InAl7N8 (Cm)
functional: DFT-PBEsol
mean distance from the In site to its 4 nearest neighbours: 2.102 Å

InAlGa2S6 (Cm), -1.5% uniaxial strain along [010]
functional: DFT-PBEsol
longest distance from Al to its first shell of neighbours: 2.580 Å
mean transverse strain: 0.473 %

Ni3Cu3Sn2 (Pm), -0.75% uniaxial strain along [001]
functional: DFT-PBEsol
lattice constant a: 5.272 Å
lattice constant b: 4.256 Å
lattice constant c: 5.282 Å
density: 9.639 g/cm³
mean distance to the nearest neighbour: 2.536 Å
shortest distance from Ni to its first shell of neighbours: 2.524 Å

HfGeSi4O12 (C2), at 6 GPa
functional: DFT-PBEsol
remark: doubtful
lattice constant a: 8.396 Å
longest distance from O to its first shell of neighbours: 1.755 Å

VNbO4 (Cmmm)
functional: DFT-r2SCAN
density of states within about 0.2 eV of the Fermi level: 0.405 states/eV per atom
spin polarisation near the Fermi level: 82.25 %
largest spin moment on one atom: 1.635 μB

SnZn4S3Se2 (R3m)
functional: DFT-HSE06
computed band gap: 0.6 eV

V3Al3B5 (P6_3/mmc)
functional: DFT-PBE
lattice constant a: 3.421 Å
lattice constant c: 24.52 Å

GeSi3O8 (C2), +1.6% biaxial strain in the (001) plane
functional: DFT-PBEsol
lattice constant a: 7.229 Å
lattice constant b: 7.224 Å
lattice constant c: 7.027 Å
density: 2.578 g/cm³
mean distance to the nearest neighbour: 1.633 Å
shortest distance from Ge to its first shell of neighbours: 1.740 Å

TlPbI2Br (P4/mmm), at 6 GPa
functional: DFT-PBEsol
change in volume: -17.65 %

Ga7AlSb8 (P3m1)
functional: PET-OMAD-S (machine-learned potential)
shear modulus (Hill average): 26.36 GPa
Young's modulus (Hill average): 66.80 GPa
elastic constant C11: 84.98 GPa
elastic constant C12: 33.68 GPa
elastic constant C13: 23.28 GPa
elastic constant C33: 100.1 GPa

TiW (P21/m)
functional: rev-vdW-DF2
volume: 16 Å³ per atom

LaNi2Si2 (I4/mmm)
functional: DFT-PBEsol
formation energy: -0.8 eV per atom